PBEsol with a finer k-mesh on r²SCAN+rVV10 geometries gives the TiN/o-Hf₀.₅Zr₀.₅O₂/TiN stack in short circuit ((001)-oriented Pca2_1 film, Ti-terminated (111) electrodes) (8 cation planes thick, ordered alloy, rock-salt TiN strained to fit the film, abrupt single-domain model, polarization counted from cubic fluorite, with Ta in place of all the outermost cations and 1/2 O added for each outermost cation at its top interface, at the bottom electrode) (remark: the same calculation in r2SCAN+rVV10 missed its lab check; includes any change in the interface's bonding) an electron barrier with polarization pointing away from the electrode minus that with it pointing toward the electrode of 0.47 eV. TASK on r²SCAN+rVV10 geometries gives a shorted MIM capacitor with a wurtzite Al₀.₆₇Sc₀.₃₃N(0001) dielectric and Mo(110) electrodes (8 cation planes thick, ordered alloy with zigzag chains of the rarer cation, bcc Mo strained to fit the film, abrupt single-domain model, with Al in place of the metal of the electrode's first plane at its top interface, at the bottom electrode) (remark: the same calculation in r2SCAN+rVV10 missed its lab check; an electrode reconstructed; includes any change in the interface's bonding) an electron barrier with polarization pointing away from the electrode minus that with it pointing toward the electrode of -0.44 eV. PBEsol on r²SCAN+rVV10 geometries gives the short-circuited W(110)/Pca2_1-Hf₀.₅Zr₀.₅O₂(001)/W(110) heterostructure (8 cation planes thick, ordered alloy, bcc W strained to fit the film, abrupt single-domain model, polarization counted from cubic fluorite, with 1/2 N added for each outermost cation at its top interface, at the bottom electrode) (remark: the same calculation in r2SCAN+rVV10 missed its lab check; includes any change in the interface's bonding) an electron barrier with polarization pointing away from the electrode minus that with it pointing toward the electrode of -0.46 eV. RPBE on r²SCAN+rVV10 geometries gives the short-circuited Mo(110)/Pca2_1-HfO₂(001)/Mo(110) heterostructure (8 cation planes thick, bcc Mo strained to fit the film, abrupt single-domain model, polarization counted from cubic fluorite, with 1/2 O removed for each outermost cation at its top interface, at the bottom electrode) (remark: the same calculation in r2SCAN+rVV10 missed its lab check; includes any change in the interface's bonding) an electron barrier with polarization pointing away from the electrode minus that with it pointing toward the electrode of -0.70 eV. PBEsol on r²SCAN+rVV10 geometries gives the short-circuited Rh(111)/Pca2_1-Hf₀.₅Zr₀.₅O₂(001)/Rh(111) heterostructure (8 cation planes thick, ordered alloy, fcc Rh strained to fit the film, abrupt single-domain model, polarization counted from cubic fluorite) (remark: the same calculation in r2SCAN+rVV10 missed its lab check; the electrode is strained by up to 5.4%; includes any change in the interface's bonding) an electron barrier with polarization pointing away from the electrode minus that with it pointing toward the electrode of -0.54 eV.